Ge4SeTe3 [Pmc21, No. 26], (001) in-plane biaxial strain of +3%, no out-of-plane cell relaxation; GW (G₀W₀@r²SCAN); theoretical band gap: 0.75 eV
intermetallic LaAu3Al2 [P6/mmm, No. 191]; MS-PBEl; theoretical band gap: 0.00 eV
intermetallic TiPd2 [I4/mmm, No. 139]; WC; theoretical band gap: 0.00 eV
sodium indium iodide NaIn2I3 [Immm, No. 71]; GGA-PBEsol; theoretical band gap: 1.38 eV
intermetallic Sc4WMn5 [P4/mmm, No. 123], FM ordering; HSE; theoretical band gap: 0.00 eV
indium titanium fluoride In2TiF6 [P-3m1, No. 164]; rSCAN; theoretical band gap: 3.19 eV
zirconium titanium sulfide ZrTiS4 [P2/m, No. 10], (100) in-plane biaxial strain of +1.5%; HSE06+D3; theoretical band gap: 1.23 eV
HfTaSeTe3 [Pm, No. 6], (001) in-plane biaxial strain of +2%, no out-of-plane cell relaxation; HSE; theoretical band gap: 0.00 eV
intermetallic CoPt3 [P4/nmm, No. 129]; r²SCAN+rVV10; theoretical band gap: 0.00 eV
MgGeZnSe3 [P3m1], at 1 GPa; mBJ; theoretical band gap: 0.61 eV
Cd2Zn2Hg2S3Se3 [P1, No. 1]; HSE12s; theoretical band gap: 1.44 eV
Au3Al [I4/mcm]; HSE; theoretical band gap: 0.00 eV
HfSSe [P63mc, No. 186], under uniaxial strain of +0.75% in the [1-100] direction; r²SCAN+rVV10; theoretical band gap: 1.10 eV
lead cadmium selenide Pb3CdSe4 [I4/mmm, No. 139], pressurized to 4 GPa; HSE; theoretical band gap: 0.23 eV
MoMnGaC [P-3m1]; HISS; theoretical band gap: 0.00 eV
Ag3GeF7 [R3m], +3% uniaxial strain along [11-20], other dimensions held; r²SCAN; theoretical band gap: 1.17 eV